In2GeHfO7 [Cm] (-1.5% biaxial strain in the (001) plane) was studied in MACE-MPA-0 (machine-learned potential), where its total energy per atom referenced to zero strain equals 4.225 meV atom⁻¹ and its average of the two in-plane principal stresses (tension taken as positive) equals -3.107 GPa.

IrAgCdSn [P21] (+1.6% biaxial strain in the (100) plane, other dimensions held) was studied in PET-OMAD-S (machine-learned potential), where its total energy per atom referenced to zero strain equals 7.131 meV atom⁻¹ and its average of the two in-plane principal stresses (tension taken as positive) equals 3.718 GPa.